DFT results

According to rev-vdW-DF2, BiSb3STe5 (space group Pm) (+2.4% axial strain along [001] at fixed cross-section) (remark: doubtful: the gap is so narrow that the bands may be crossed or inverted) has a calculated energy gap of 0.10 eV. According to MACE-MPA-0 (machine-learned potential), InGaTe2 (space group I4/mcm) (under uniaxial strain of -0.5% in the [100] direction) (remark: without LO-TO splitting) has an ω_max(Γ) of 209 1/cm. According to LDA, ZrPtGe (space group F-43m) has a ΔEf of -1.03 eV per atom. According to evGW0@r2SCAN, Sr2SnSiO6 (space group P2_1) has a calculated energy gap of 5.40 eV. According to r2SCAN+rVV10, LaTiAu2Zn (space group I-4m2) has a calculated energy gap of 0.00 eV. At the MACE-MPA-0 (machine-learned potential) level, YAuO2 (space group R-3m) (remark: without LO-TO splitting) shows an ω_max(Γ) of 619 1/cm. According to r²SCAN, CdCo2O3 (space group P3m1) (remark: not the ground state) has a DOS near EF (about ±0.2 eV) of 0.484 states/eV per atom, a spin polarization near the Fermi level of -94.42 % and a max. atomic spin moment ms of 2.523 μ_B. At the vdW-DF level, Rb2ZnSnTe4 (space group I-42m) shows a V/N of 39.2 Å3/atom. According to N12, Hg4CdSeTe4 (space group R3m) has a lowest optical phonon frequency at Γ (imaginary shown as negative) of 17.38 1/cm. According to HSE, Ti4NiGaC2 (space group P-6m2) has a calculated energy gap of 0.00 eV. According to GGA-PBEsol, Ba2ZrTiO6 (space group Fm-3m) (-0.75% uniaxial strain along [111]) has a lowest optical phonon frequency at Γ (imaginary shown as negative) of 104.8 1/cm, a mean electronic dielectric constant ε∞ of 5.669, a mean long-wavelength refractive index of 2.381 and an optical birefringence (extraordinary minus ordinary) of -0.006. According to r²SCAN, HfSi5C6 (space group R3) (+3% biaxial strain in (0001), no Poisson relaxation) (remark: without LO-TO splitting) has an ω_max(Γ) of 819 1/cm.